Relaxed structures from a DFT study of Zn at the coincidence interface of Ru(0001) with TiN(001)

They can include metastable forms and reference structures, such as a clean host or a free molecule. Learned potentials proposed many of the starting structures, and made any amorphous part.

A periodic cell (N44Ru95Ti44Zn), relaxed in r2SCAN with the first 38 atoms held:
184
Lattice="-2.7043 9.368 0 -10.8172 0 0 -0.429 -0.5017 21.4518" pbc="T T T"
Ti -2.168 0.465 18.149
N -4.201 0.799 18.135
Ti -6.295 1.341 18.107
N -8.354 1.766 18.148
Ti -3.885 2.95 18.144
N -5.932 3.42 18.097
Ti -7.97 3.885 18.119
Ti -5.561 5.494 18.135
N -7.658 6.037 18.132
Ti -9.691 6.379 18.146
N -5.207 7.596 18.126
Ti -7.274 8.098 18.121
N -9.36 8.602 18.129
N -10.891 -0.011 18.208
Ti -10.409 2.086 18.245
N -1.807 2.53 18.185
N -10.05 4.297 18.181
Ti -12.274 4.745 18.24
N -3.506 5.061 18.154
N -11.797 6.827 18.204
Ti -3.165 7.312 18.187
Ti -11.395 8.887 18.195
Ru -6.598 -0.209 20.249
Ru -7.976 2.171 20.239
Ru -5.228 7.061 20.241
Ru -3.906 0.036 20.282
Ru -2.406 2.287 20.295
Ru -9.383 4.516 20.277
Ru -3.836 4.66 20.254
Ru -7.951 6.779 20.281
Ru -1.024 -0.087 20.388
Ru -5.298 2.245 20.419
Ru -6.622 4.506 20.42
Ru -10.725 6.883 20.445
Ru -9.309 -0.116 20.604
Ru -13.286 6.917 20.571
Ru -10.657 2.24 20.667
Ru -11.979 4.565 20.661
Ru -4.792 1.172 0.984
Ru -2.08 1.175 1.017
Ru -6.154 3.499 1.04
Ru -3.438 3.529 1.032
Ru -7.499 5.83 1.015
Ru -4.793 5.888 1.011
Ru -8.832 8.173 0.998
Ru -6.149 8.229 0.956
Ru -7.464 1.166 1.062
Ru -8.821 3.529 1.117
Ru -10.174 5.876 1.142
Ru -2.12 5.861 1.147
Ru -3.458 8.205 1.059
Ru -10.215 1.181 1.202
Ru -11.584 3.514 1.206
Ru -11.553 8.215 1.184
Ru -8.844 0.404 3.249
Ru -6.129 0.387 3.161
Ru -3.439 0.391 3.164
Ru -0.757 0.385 3.237
Ru -7.485 2.728 3.181
Ru -4.784 2.731 3.174
Ru -2.114 2.718 3.21
Ru -8.839 5.083 3.2
Ru -6.13 5.083 3.179
Ru -3.46 5.07 3.195
Ru -12.923 7.429 3.249
Ru -10.193 7.431 3.212
Ru -7.48 7.423 3.16
Ru -4.802 7.424 3.169
Ru -10.198 2.746 3.258
Ru -11.556 5.092 3.254
Ru -7.499 1.173 5.331
Ru -4.775 1.172 5.292
Ru -8.845 3.528 5.34
Ru -6.138 3.508 5.29
Ru -3.422 3.53 5.35
Ru -10.194 5.878 5.348
Ru -7.501 5.851 5.295
Ru -4.759 5.883 5.343
Ru -8.851 8.196 5.296
Ru -6.117 8.218 5.315
Ru -10.214 1.169 5.384
Ru -2.079 1.171 5.368
Ru -11.566 3.519 5.38
Ru -2.1 5.873 5.363
Ru -11.567 8.212 5.386
Ru -3.439 8.213 5.384
Ru -6.103 5.087 7.349
Ru -7.476 7.424 7.34
Ru -6.145 0.38 7.368
Ru -7.519 2.732 7.407
Ru -4.767 2.737 7.397
Ru -8.883 5.07 7.444
Ru -3.419 0.39 7.493
Ru -2.097 2.705 7.501
Ru -10.184 2.757 7.458
Ru -11.537 5.104 7.458
Ru -3.435 5.063 7.514
Ru -10.233 7.426 7.492
Ru -4.794 7.427 7.526
Ru -8.866 0.43 7.554
Ru -0.731 0.381 7.605
Ru -12.907 7.432 7.556
Ru -6.14 3.539 9.342
Ru -7.458 5.872 9.328
Ru -4.838 1.171 9.425
Ru -8.817 8.19 9.405
Zn -11.535 3.562 9.507
Ru -7.417 1.227 9.553
Ru -2.02 5.845 9.559
Ru -6.289 8.2 9.617
Ru -10.186 1.347 9.72
Ru -3.504 3.441 9.748
Ru -8.679 3.598 9.726
Ru -4.877 5.804 9.709
Ru -3.387 8.048 9.732
Ru -2.111 1.01 9.769
Ru -10.118 5.961 9.752
Ru -11.547 8.326 9.76
Ti -4.146 0.805 11.821
N -6.331 1.285 11.804
N -3.801 3.045 11.849
Ti -5.844 3.368 11.778
N -8.076 3.818 11.821
N -5.495 5.576 11.819
Ti -7.744 5.997 11.757
N -7.237 8.123 11.794
Ti -9.44 8.604 11.808
Ti -10.858 0.026 11.871
N -2.105 0.516 11.879
Ti -8.438 1.745 11.857
N -10.481 2.094 11.875
Ti -1.739 2.626 11.908
Ti -10.183 4.209 11.912
Ti -3.407 5.147 11.853
N -9.778 6.339 11.85
Ti -11.824 6.748 11.893
N -3.112 7.316 11.869
Ti -5.144 7.631 11.852
N -11.477 8.876 11.872
N -12.19 4.674 11.982
N -4.212 0.864 13.916
Ti -6.305 1.303 13.927
N -8.391 1.711 13.945
Ti -3.837 2.994 13.947
N -5.934 3.42 13.894
Ti -8.009 3.868 13.914
Ti -5.562 5.525 13.907
N -7.648 5.97 13.895
N -5.193 7.677 13.939
Ti -7.286 8.083 13.915
N -9.37 8.522 13.916
N -10.845 0.012 13.969
Ti -2.12 0.455 13.957
Ti -10.478 2.106 13.995
N -1.752 2.564 13.982
N -10.105 4.26 13.979
Ti -12.206 4.712 14.02
N -3.468 5.13 13.961
Ti -9.736 6.391 13.95
N -11.831 6.818 13.971
Ti -3.103 7.288 13.98
Ti -11.466 8.91 13.965
Ti -4.209 0.824 16.021
N -6.298 1.294 16.033
N -3.844 2.981 16.05
Ti -5.928 3.413 16.008
N -8.017 3.852 16.033
N -5.564 5.54 16.032
Ti -7.647 6.006 16.017
Ti -5.193 7.642 16.044
N -7.284 8.1 16.03
Ti -9.369 8.567 16.032
Ti -10.843 0.024 16.082
N -2.12 0.43 16.063
Ti -8.391 1.723 16.054
N -10.479 2.139 16.112
Ti -1.745 2.588 16.092
Ti -10.114 4.243 16.089
N -12.192 4.69 16.13
Ti -3.477 5.119 16.069
N -9.739 6.403 16.058
Ti -11.827 6.808 16.082
N -3.099 7.245 16.09
N -11.464 8.957 16.084

A periodic cell (N44Ru95Ti44Zn), relaxed in r2SCAN with the first 38 atoms held:
184
Lattice="-2.7043 9.368 0 -10.8172 0 0 -0.429 -0.5017 21.4518" pbc="T T T"
Ti -2.168 0.465 18.149
N -4.201 0.799 18.135
Ti -6.295 1.341 18.107
N -8.354 1.766 18.148
Ti -3.885 2.95 18.144
N -5.932 3.42 18.097
Ti -7.97 3.885 18.119
Ti -5.561 5.494 18.135
N -7.658 6.037 18.132
Ti -9.691 6.379 18.146
N -5.207 7.596 18.126
Ti -7.274 8.098 18.121
N -9.36 8.602 18.129
N -10.891 -0.011 18.208
Ti -10.409 2.086 18.245
N -1.807 2.53 18.185
N -10.05 4.297 18.181
Ti -12.274 4.745 18.24
N -3.506 5.061 18.154
N -11.797 6.827 18.204
Ti -3.165 7.312 18.187
Ti -11.395 8.887 18.195
Ru -6.598 -0.209 20.249
Ru -7.976 2.171 20.239
Ru -5.228 7.061 20.241
Ru -3.906 0.036 20.282
Ru -2.406 2.287 20.295
Ru -9.383 4.516 20.277
Ru -3.836 4.66 20.254
Ru -7.951 6.779 20.281
Ru -1.024 -0.087 20.388
Ru -5.298 2.245 20.419
Ru -6.622 4.506 20.42
Ru -10.725 6.883 20.445
Ru -9.309 -0.116 20.604
Ru -13.286 6.917 20.571
Ru -10.657 2.24 20.667
Ru -11.979 4.565 20.661
Ru -4.792 1.171 0.981
Ru -2.078 1.172 1.021
Ru -6.154 3.497 1.048
Ru -3.437 3.529 1.034
Ru -7.5 5.831 1.007
Ru -4.79 5.887 1.008
Ru -8.832 8.17 0.997
Ru -6.15 8.229 0.95
Ru -7.465 1.166 1.065
Ru -8.822 3.529 1.12
Ru -10.176 5.874 1.146
Ru -3.454 8.203 1.069
Ru -10.214 1.182 1.205
Ru -11.586 3.514 1.208
Ru -2.121 5.857 1.15
Ru -11.552 8.214 1.183
Ru -6.128 0.386 3.16
Ru -3.435 0.39 3.169
Ru -0.756 0.381 3.233
Ru -7.487 2.728 3.184
Ru -4.784 2.728 3.171
Ru -2.111 2.713 3.207
Ru -8.841 5.081 3.194
Ru -6.132 5.083 3.168
Ru -3.458 5.07 3.207
Ru -12.921 7.424 3.25
Ru -10.194 7.427 3.217
Ru -7.482 7.424 3.162
Ru -4.806 7.424 3.161
Ru -8.844 0.401 3.253
Ru -10.198 2.744 3.266
Ru -11.554 5.09 3.254
Ru -7.5 1.174 5.331
Ru -4.766 1.169 5.287
Ru -8.849 3.519 5.347
Ru -6.133 3.508 5.289
Ru -3.411 3.534 5.321
Ru -7.501 5.854 5.283
Ru -4.759 5.881 5.299
Ru -8.849 8.198 5.296
Ru -6.115 8.214 5.311
Ru -10.21 1.174 5.386
Ru -2.069 1.174 5.375
Ru -11.565 3.52 5.376
Ru -10.203 5.871 5.365
Ru -2.106 5.862 5.35
Ru -11.566 8.209 5.388
Ru -3.429 8.203 5.388
Ru -6.101 5.086 7.339
Ru -7.473 7.417 7.341
Ru -6.129 0.4 7.358
Ru -7.507 2.729 7.4
Ru -4.752 2.731 7.387
Ru -8.871 5.067 7.427
Ru -3.401 0.371 7.49
Ru -2.064 2.697 7.54
Ru -10.187 2.768 7.535
Ru -11.52 5.093 7.522
Ru -10.226 7.434 7.485
Ru -4.794 7.44 7.519
Ru -8.86 0.407 7.558
Ru -0.731 0.382 7.596
Zn -3.443 5.066 7.619
Ru -12.891 7.435 7.59
Ru -6.119 3.536 9.332
Ru -7.465 5.862 9.325
Ru -4.821 1.176 9.415
Ru -8.807 8.221 9.393
Ru -7.381 1.224 9.558
Ru -11.505 3.576 9.575
Ru -6.272 8.178 9.604
Ru -10.151 1.327 9.727
Ru -8.724 3.58 9.732
Ru -1.972 5.843 9.681
Ru -3.404 8.035 9.726
Ru -2.062 1.03 9.768
Ru -3.461 3.387 9.834
Ru -4.949 5.832 9.803
Ru -10.118 5.922 9.757
Ru -11.51 8.321 9.761
Ti -4.147 0.806 11.814
N -6.332 1.287 11.804
Ti -5.869 3.381 11.767
N -8.072 3.816 11.826
Ti -7.719 6.02 11.76
N -7.24 8.124 11.805
Ti -9.428 8.596 11.807
Ti -10.858 0.017 11.873
N -2.105 0.513 11.883
Ti -8.434 1.73 11.86
N -10.471 2.079 11.874
Ti -1.739 2.611 11.875
N -3.81 3.045 11.879
Ti -10.153 4.224 11.88
N -12.206 4.711 11.873
Ti -3.442 5.148 11.86
N -5.513 5.572 11.851
N -9.768 6.345 11.855
Ti -11.816 6.783 11.885
N -3.11 7.32 11.86
Ti -5.149 7.661 11.865
N -11.467 8.882 11.877
N -4.213 0.866 13.916
Ti -6.305 1.304 13.931
N -8.39 1.711 13.948
Ti -3.834 2.993 13.937
N -5.938 3.42 13.899
Ti -8.018 3.868 13.917
Ti -5.565 5.528 13.912
N -7.651 5.972 13.901
N -5.192 7.68 13.946
Ti -7.287 8.088 13.93
N -9.368 8.524 13.919
N -10.843 0.012 13.97
Ti -2.117 0.468 13.966
Ti -10.479 2.109 13.987
N -1.747 2.572 13.974
N -10.111 4.262 13.967
Ti -12.201 4.703 13.987
N -3.468 5.129 13.963
Ti -9.74 6.387 13.951
N -11.831 6.819 13.971
Ti -3.099 7.281 13.979
Ti -11.465 8.915 13.969
Ti -4.21 0.826 16.023
N -6.298 1.295 16.034
N -3.843 2.983 16.047
Ti -5.929 3.413 16.013
N -8.019 3.853 16.034
N -5.564 5.54 16.035
Ti -7.65 6.004 16.02
Ti -5.191 7.645 16.045
N -7.284 8.101 16.035
Ti -9.369 8.566 16.035
Ti -10.844 0.024 16.081
N -2.119 0.432 16.065
Ti -8.39 1.726 16.054
N -10.48 2.142 16.107
Ti -1.744 2.59 16.095
Ti -10.116 4.246 16.09
N -12.194 4.692 16.109
Ti -3.475 5.116 16.063
N -9.74 6.402 16.058
Ti -11.825 6.805 16.078
N -3.098 7.246 16.087
N -11.465 8.957 16.085

A periodic cell (N44Ru95Ti44Zn), relaxed in r2SCAN with the first 38 atoms held:
184
Lattice="-2.7043 9.368 0 -10.8172 0 0 -0.429 -0.5017 21.4518" pbc="T T T"
Ti -2.168 0.465 18.149
N -4.201 0.799 18.135
Ti -6.295 1.341 18.107
N -8.354 1.766 18.148
Ti -3.885 2.95 18.144
N -5.932 3.42 18.097
Ti -7.97 3.885 18.119
Ti -5.561 5.494 18.135
N -7.658 6.037 18.132
Ti -9.691 6.379 18.146
N -5.207 7.596 18.126
Ti -7.274 8.098 18.121
N -9.36 8.602 18.129
N -10.891 -0.011 18.208
Ti -10.409 2.086 18.245
N -1.807 2.53 18.185
N -10.05 4.297 18.181
Ti -12.274 4.745 18.24
N -3.506 5.061 18.154
N -11.797 6.827 18.204
Ti -3.165 7.312 18.187
Ti -11.395 8.887 18.195
Ru -6.598 -0.209 20.249
Ru -7.976 2.171 20.239
Ru -5.228 7.061 20.241
Ru -3.906 0.036 20.282
Ru -2.406 2.287 20.295
Ru -9.383 4.516 20.277
Ru -3.836 4.66 20.254
Ru -7.951 6.779 20.281
Ru -1.024 -0.087 20.388
Ru -5.298 2.245 20.419
Ru -6.622 4.506 20.42
Ru -10.725 6.883 20.445
Ru -9.309 -0.116 20.604
Ru -13.286 6.917 20.571
Ru -10.657 2.24 20.667
Ru -11.979 4.565 20.661
Ru -4.791 1.172 0.984
Ru -2.078 1.175 1.024
Ru -6.154 3.501 1.043
Ru -3.438 3.527 1.046
Ru -7.494 5.828 1.016
Ru -4.794 5.89 1.008
Ru -8.834 8.175 0.997
Ru -6.147 8.229 0.967
Ru -7.465 1.168 1.066
Ru -8.823 3.53 1.129
Ru -10.175 5.876 1.147
Ru -2.114 5.863 1.149
Ru -3.453 8.207 1.057
Ru -10.212 1.185 1.206
Ru -11.583 3.513 1.201
Ru -11.551 8.215 1.186
Ru -7.477 7.43 3.148
Ru -6.125 0.391 3.163
Ru -3.433 0.39 3.17
Ru -0.751 0.386 3.235
Ru -7.487 2.728 3.188
Ru -4.78 2.733 3.168
Ru -2.111 2.721 3.213
Ru -8.842 5.083 3.198
Ru -6.127 5.084 3.196
Ru -3.449 5.071 3.184
Ru -10.192 7.431 3.221
Ru -4.798 7.435 3.163
Ru -8.841 0.406 3.257
Ru -10.191 2.75 3.271
Ru -11.552 5.093 3.261
Ru -12.915 7.428 3.26
Ru -7.489 1.178 5.341
Ru -4.769 1.178 5.29
Ru -6.136 3.509 5.268
Ru -7.501 5.86 5.258
Ru -4.755 5.888 5.277
Ru -8.843 8.202 5.296
Ru -6.116 8.21 5.325
Ru -10.208 1.177 5.391
Ru -2.065 1.181 5.371
Ru -11.56 3.522 5.37
Ru -8.842 3.529 5.365
Ru -3.416 3.536 5.363
Ru -10.199 5.875 5.37
Ru -2.088 5.869 5.375
Ru -11.556 8.218 5.394
Ru -3.435 8.213 5.383
Zn -6.054 5.121 7.286
Ru -6.118 0.379 7.372
Ru -7.525 2.715 7.434
Ru -4.738 2.732 7.404
Ru -7.48 7.429 7.359
Ru -3.413 0.419 7.48
Ru -2.072 2.717 7.536
Ru -10.181 2.773 7.531
Ru -11.529 5.114 7.516
Ru -8.879 5.07 7.456
Ru -3.412 5.068 7.524
Ru -10.206 7.449 7.5
Ru -4.775 7.443 7.529
Ru -8.833 0.449 7.557
Ru -0.722 0.354 7.597
Ru -12.891 7.431 7.563
Ru -6.119 3.63 9.319
Ru -7.379 5.825 9.323
Ru -4.8 1.187 9.429
Ru -8.792 8.229 9.424
Ru -7.357 1.237 9.585
Ru -11.484 3.592 9.577
Ru -1.994 5.868 9.587
Ru -6.264 8.207 9.595
Ru -10.176 1.321 9.715
Ru -3.448 3.443 9.747
Ru -3.367 8.095 9.714
Ru -2.065 1.046 9.763
Ru -8.731 3.593 9.752
Ru -4.834 5.83 9.754
Ru -10.142 5.939 9.76
Ru -11.504 8.333 9.758
Ti -5.883 3.303 11.728
Ti -7.745 6.036 11.727
Ti -4.148 0.787 11.815
N -6.348 1.272 11.803
N -3.814 3.043 11.844
N -8.083 3.803 11.822
N -5.521 5.576 11.825
Ti -5.14 7.646 11.847
N -7.252 8.114 11.782
Ti -9.449 8.584 11.824
Ti -10.859 0.015 11.894
N -2.109 0.509 11.876
Ti -8.456 1.718 11.86
N -10.481 2.072 11.871
Ti -1.755 2.616 11.866
Ti -10.166 4.222 11.887
N -12.205 4.69 11.917
Ti -3.432 5.159 11.855
N -9.784 6.341 11.854
Ti -11.843 6.772 11.899
N -3.109 7.312 11.885
N -11.48 8.874 11.88
N -4.218 0.861 13.911
Ti -6.309 1.302 13.93
N -8.396 1.705 13.949
Ti -3.845 2.994 13.934
N -5.941 3.416 13.882
Ti -8.016 3.865 13.904
Ti -5.574 5.513 13.886
N -7.653 5.965 13.891
N -5.197 7.675 13.937
Ti -7.286 8.079 13.922
N -9.374 8.518 13.921
N -10.851 0.009 13.976
Ti -2.126 0.466 13.962
Ti -10.486 2.11 13.991
N -1.754 2.568 13.973
N -10.115 4.257 13.973
Ti -12.206 4.696 13.998
N -3.476 5.125 13.958
Ti -9.742 6.379 13.951
N -11.835 6.814 13.975
Ti -3.11 7.28 13.988
Ti -11.47 8.911 13.978
Ti -4.21 0.824 16.016
N -6.3 1.294 16.032
N -3.846 2.98 16.044
Ti -5.931 3.412 16.009
N -8.02 3.851 16.029
N -5.567 5.538 16.027
Ti -7.647 6.003 16.017
Ti -5.195 7.641 16.043
N -7.286 8.098 16.03
Ti -9.37 8.563 16.03
Ti -10.849 0.023 16.081
N -2.122 0.43 16.063
Ti -8.392 1.724 16.054
N -10.483 2.14 16.108
Ti -1.75 2.589 16.094
Ti -10.114 4.243 16.093
N -12.196 4.689 16.115
Ti -3.482 5.114 16.066
N -9.74 6.399 16.057
Ti -11.83 6.803 16.08
N -3.101 7.242 16.093
N -11.467 8.955 16.088

A slab (N44Ru95Ti44Zn), relaxed in r2SCAN with the first 38 atoms held:
184
Lattice="-2.7043 9.368 0 -10.8172 0 0 0 0 32.19" pbc="T T F"
N -4.201 0.799 12.841
Ti -6.295 1.341 12.812
Ti -3.885 2.95 12.849
N -5.932 3.42 12.803
Ti -7.97 3.885 12.824
Ti -5.561 5.494 12.841
N -7.658 6.037 12.838
N -5.207 7.596 12.832
Ti -7.274 8.098 12.827
N -9.36 8.602 12.834
Ti -2.168 0.465 12.855
N -8.354 1.766 12.853
N -1.807 2.53 12.89
N -10.05 4.297 12.887
Ti -1.456 4.745 12.945
N -3.506 5.061 12.86
Ti -9.691 6.379 12.852
N -11.797 6.827 12.91
Ti -3.165 7.312 12.892
Ti -11.395 8.887 12.901
N -2.778 9.357 12.914
Ti -10.409 2.086 12.95
Ru -7.976 2.171 14.945
Ru -5.228 7.061 14.946
Ru -3.906 0.036 14.987
Ru -2.406 2.287 15.001
Ru -9.383 4.516 14.982
Ru -3.836 4.66 14.959
Ru -7.951 6.779 14.987
Ru -9.302 9.159 14.955
Ru -5.298 2.245 15.125
Ru -6.622 4.506 15.125
Ru -3.728 9.281 15.093
Ru -10.725 6.883 15.151
Ru -2.468 6.917 15.277
Ru -12.013 9.252 15.31
Ru -10.657 2.24 15.373
Ru -11.979 4.565 15.367
N -2.115 0.436 6.516
N -6.299 1.292 6.502
N -10.48 2.144 6.518
N -3.836 2.991 6.509
N -8.022 3.847 6.506
N -1.379 4.694 6.519
N -5.558 5.546 6.503
N -9.744 6.401 6.513
N -3.098 7.247 6.519
N -7.281 8.104 6.5
N -11.465 8.957 6.518
Ti -0.028 0.014 6.684
Ti -4.2 0.862 6.661
Ti -8.397 1.719 6.674
Ti -1.742 2.57 6.682
Ti -5.929 3.417 6.655
Ti -10.115 4.269 6.681
Ti -3.462 5.121 6.676
Ti -7.658 5.974 6.661
Ti -11.83 6.823 6.683
Ti -5.185 7.673 6.668
Ti -9.379 8.533 6.667
N -4.208 0.863 8.631
Ti -6.301 1.291 8.649
N -8.392 1.714 8.649
N -5.929 3.418 8.622
Ti -5.556 5.544 8.648
N -7.65 5.973 8.63
N -5.189 7.676 8.641
Ti -7.281 8.101 8.647
N -9.373 8.528 8.639
N -0.027 0.014 8.661
Ti -2.117 0.438 8.665
Ti -10.481 2.138 8.674
N -1.746 2.569 8.664
Ti -3.837 2.988 8.656
Ti -8.022 3.85 8.653
N -10.112 4.268 8.663
Ti -1.377 4.699 8.676
N -3.466 5.123 8.652
Ti -9.741 6.4 8.662
N -11.831 6.824 8.659
Ti -3.099 7.256 8.673
Ti -11.465 8.95 8.671
Ti -4.198 0.842 10.709
Ti -8.397 1.726 10.735
Ti -5.926 3.422 10.7
Ti -3.467 5.106 10.739
Ti -7.655 5.996 10.707
Ti -5.185 7.648 10.724
Ti -9.379 8.552 10.721
Ti -0.029 0.019 10.756
N -2.116 0.432 10.781
N -6.299 1.294 10.754
N -10.481 2.143 10.818
Ti -1.742 2.577 10.769
N -3.837 2.982 10.771
N -8.021 3.853 10.761
Ti -10.118 4.258 10.772
N -1.377 4.692 10.819
N -5.56 5.542 10.761
N -9.742 6.403 10.78
Ti -11.83 6.813 10.754
N -3.097 7.246 10.8
N -7.282 8.102 10.755
N -11.467 8.956 10.802
Ru -5.227 0.675 17.149
Ru -6.583 7.729 17.109
Ru -7.893 0.67 17.227
Ru -2.515 0.671 17.174
Ru -6.586 2.997 17.203
Ru -3.876 3.027 17.186
Ru -7.924 5.331 17.191
Ru -5.227 5.387 17.163
Ru -9.263 7.674 17.155
Ru -3.894 7.699 17.214
Ru -9.245 3.03 17.273
Ru -10.595 5.377 17.297
Ru -2.55 5.355 17.303
Ru -11.973 7.712 17.34
Ru -10.64 0.68 17.354
Ru -1.199 3.009 17.351
Ru -5.223 2.231 19.331
Ru -6.57 4.582 19.332
Ru -3.898 4.572 19.338
Ru -7.919 6.921 19.32
Ru -5.243 6.922 19.34
Ru -9.267 9.253 19.331
Ru -6.582 9.26 19.316
Ru -7.921 2.228 19.368
Ru -2.554 2.223 19.355
Ru -10.622 2.252 19.399
Ru -11.984 4.592 19.388
Ru -9.268 4.58 19.368
Ru -10.616 6.924 19.39
Ru -2.537 6.927 19.382
Ru -11.968 9.274 19.397
Ru -3.897 9.254 19.363
Ru -10.639 0.676 21.508
Ru -7.918 0.678 21.516
Ru -5.222 0.679 21.477
Ru -2.527 0.675 21.503
Ru -9.278 3.018 21.523
Ru -6.571 3.021 21.48
Ru -3.877 3.025 21.507
Ru -1.178 3.018 21.505
Ru -10.629 5.359 21.516
Ru -7.922 5.366 21.495
Ru -5.227 5.363 21.489
Ru -2.53 5.361 21.499
Ru -11.979 7.699 21.522
Ru -9.269 7.706 21.489
Ru -6.579 7.708 21.477
Ru -3.886 7.704 21.505
Ru -7.924 2.239 23.64
Ru -5.226 2.242 23.639
Ru -2.526 2.228 23.637
Ru -11.995 4.582 23.65
Ru -9.256 4.593 23.617
Ru -6.594 4.592 23.611
Ru -3.87 4.583 23.642
Ru -7.928 6.907 23.607
Ru -5.232 6.918 23.642
Ru -2.525 6.927 23.646
Ru -11.983 9.267 23.645
Ru -9.276 9.267 23.636
Ru -6.585 9.267 23.638
Ru -3.874 9.265 23.647
Ru -10.64 2.239 23.654
Ru -10.626 6.922 23.652
Ru -7.908 0.642 25.691
Ru -2.545 0.645 25.686
Ru -10.611 0.696 25.685
Ru -5.241 0.721 25.682
Ru -9.313 3 25.69
Ru -6.553 2.994 25.684
Ru -3.871 3.011 25.684
Ru -1.173 3.025 25.684
Ru -10.657 5.341 25.686
Ru -5.203 5.354 25.684
Ru -2.521 5.369 25.681
Ru -11.979 7.706 25.691
Ru -9.29 7.733 25.687
Ru -6.561 7.728 25.685
Ru -3.886 7.698 25.69
Zn -7.929 5.363 25.923

A slab (N44Ru96Ti44Zn), relaxed in r2SCAN with the first 38 atoms held:
185
Lattice="-2.7043 9.368 0 -10.8172 0 0 0 0 32.19" pbc="T T F"
N -4.201 0.799 12.841
Ti -6.295 1.341 12.812
Ti -3.885 2.95 12.849
N -5.932 3.42 12.803
Ti -7.97 3.885 12.824
Ti -5.561 5.494 12.841
N -7.658 6.037 12.838
N -5.207 7.596 12.832
Ti -7.274 8.098 12.827
N -9.36 8.602 12.834
Ti -2.168 0.465 12.855
N -8.354 1.766 12.853
N -1.807 2.53 12.89
N -10.05 4.297 12.887
Ti -1.456 4.745 12.945
N -3.506 5.061 12.86
Ti -9.691 6.379 12.852
N -11.797 6.827 12.91
Ti -3.165 7.312 12.892
Ti -11.395 8.887 12.901
N -2.778 9.357 12.914
Ti -10.409 2.086 12.95
Ru -7.976 2.171 14.945
Ru -5.228 7.061 14.946
Ru -3.906 0.036 14.987
Ru -2.406 2.287 15.001
Ru -9.383 4.516 14.982
Ru -3.836 4.66 14.959
Ru -7.951 6.779 14.987
Ru -9.302 9.159 14.955
Ru -5.298 2.245 15.125
Ru -6.622 4.506 15.125
Ru -3.728 9.281 15.093
Ru -10.725 6.883 15.151
Ru -2.468 6.917 15.277
Ru -12.013 9.252 15.31
Ru -10.657 2.24 15.373
Ru -11.979 4.565 15.367
N -2.115 0.434 6.516
N -6.3 1.29 6.502
N -10.48 2.142 6.518
N -3.836 2.989 6.509
N -8.022 3.845 6.506
N -1.379 4.692 6.519
N -5.558 5.545 6.503
N -9.744 6.399 6.513
N -3.099 7.245 6.52
N -7.282 8.102 6.501
N -11.465 8.955 6.518
Ti -0.028 0.012 6.684
Ti -4.201 0.86 6.661
Ti -8.398 1.716 6.673
Ti -1.743 2.567 6.682
Ti -5.929 3.415 6.654
Ti -10.115 4.267 6.68
Ti -3.462 5.118 6.676
Ti -7.658 5.971 6.661
Ti -11.831 6.822 6.683
Ti -5.185 7.671 6.668
Ti -9.379 8.53 6.667
N -4.208 0.861 8.631
Ti -6.301 1.29 8.648
N -8.392 1.713 8.649
N -5.929 3.416 8.622
Ti -5.557 5.542 8.648
N -7.65 5.972 8.631
N -5.189 7.674 8.642
Ti -7.281 8.1 8.647
N -9.373 8.526 8.639
N -0.027 0.012 8.661
Ti -2.118 0.436 8.664
Ti -10.481 2.136 8.674
N -1.746 2.568 8.664
Ti -3.837 2.987 8.655
Ti -8.022 3.848 8.653
N -10.112 4.267 8.662
Ti -1.378 4.697 8.676
N -3.466 5.121 8.652
Ti -9.741 6.398 8.662
N -11.831 6.823 8.659
Ti -3.099 7.254 8.673
Ti -11.465 8.948 8.671
Ti -4.198 0.841 10.709
Ti -8.397 1.725 10.735
Ti -5.926 3.421 10.7
Ti -3.467 5.105 10.739
Ti -7.655 5.995 10.707
Ti -5.185 7.648 10.725
Ti -9.379 8.552 10.721
Ti -0.029 0.018 10.756
N -2.116 0.431 10.781
N -6.299 1.293 10.754
N -10.481 2.142 10.817
Ti -1.742 2.576 10.769
N -3.837 2.981 10.77
N -8.021 3.852 10.761
Ti -10.118 4.257 10.772
N -1.377 4.692 10.819
N -5.56 5.541 10.761
N -9.742 6.402 10.78
Ti -11.83 6.813 10.754
N -3.097 7.245 10.8
N -7.282 8.102 10.755
N -11.467 8.955 10.802
Ru -6.584 7.726 17.113
Ru -7.893 0.667 17.225
Ru -5.226 0.674 17.15
Ru -2.515 0.671 17.174
Ru -6.585 2.997 17.207
Ru -3.875 3.024 17.19
Ru -7.926 5.328 17.176
Ru -5.229 5.384 17.166
Ru -9.263 7.672 17.159
Ru -3.892 7.699 17.211
Ru -9.245 3.029 17.276
Ru -10.595 5.374 17.3
Ru -2.55 5.353 17.304
Ru -11.974 7.711 17.338
Ru -10.641 0.679 17.354
Ru -1.2 3.008 17.352
Ru -5.225 2.229 19.336
Ru -6.57 4.576 19.332
Ru -3.902 4.57 19.34
Ru -7.918 6.918 19.321
Ru -5.244 6.92 19.324
Ru -9.266 9.25 19.333
Ru -6.583 9.258 19.316
Ru -10.622 2.25 19.4
Ru -7.919 2.225 19.358
Ru -2.554 2.22 19.354
Ru -11.983 4.591 19.39
Ru -9.269 4.577 19.37
Ru -10.616 6.925 19.378
Ru -2.535 6.924 19.38
Ru -11.969 9.272 19.395
Ru -3.898 9.254 19.363
Ru -10.639 0.672 21.509
Ru -7.919 0.672 21.519
Ru -5.222 0.674 21.485
Ru -2.527 0.676 21.503
Ru -9.274 3.015 21.528
Ru -6.572 3.016 21.492
Ru -3.879 3.019 21.509
Ru -1.178 3.015 21.501
Ru -10.629 5.358 21.52
Ru -7.922 5.361 21.486
Ru -5.227 5.364 21.495
Ru -2.53 5.358 21.5
Ru -11.984 7.696 21.517
Ru -9.269 7.701 21.498
Ru -6.579 7.701 21.479
Ru -3.882 7.701 21.496
Ru -10.638 2.238 23.649
Ru -7.924 2.236 23.637
Ru -5.226 2.232 23.64
Ru -2.522 2.237 23.644
Ru -9.278 4.579 23.643
Ru -6.577 4.583 23.639
Ru -3.874 4.578 23.64
Ru -10.627 6.918 23.646
Ru -7.927 6.916 23.639
Ru -5.228 6.919 23.642
Ru -11.99 9.26 23.642
Ru -9.277 9.259 23.634
Ru -6.576 9.252 23.631
Ru -3.878 9.261 23.647
Ru -11.989 4.578 23.652
Ru -2.527 6.919 23.651
Ru -7.971 0.646 25.698
Ru -5.175 0.643 25.695
Ru -10.631 0.672 25.685
Ru -2.526 0.676 25.686
Ru -9.279 3.013 25.693
Ru -3.879 3.014 25.693
Ru -1.167 3.014 25.687
Ru -6.576 3.068 25.697
Ru -10.635 5.357 25.689
Ru -7.931 5.357 25.685
Ru -5.219 5.353 25.687
Ru -2.524 5.355 25.686
Ru -11.984 7.689 25.685
Ru -9.278 7.705 25.692
Ru -6.577 7.694 25.685
Ru -3.874 7.704 25.687
Zn -6.562 1.449 27.687
